DFT results

HSE run on absorbed moisture (a single H2O, molecular or as two -OH groups) in amorphous indium-gallium-zinc oxide with a metal atom ratio of 1:4:1, EF at the CBM, relative to gas-phase H2O (remark: a learned potential made the glass; not checked against measurements, and a related check on crystals missed; without dispersion) finished: standard deviation over sites beside voids of the formation energy (charge 0, as two hydroxyls) = 0.36 eV, standard deviation over sites beside voids of the formation energy (charge 0, as a whole molecule) = 0.23 eV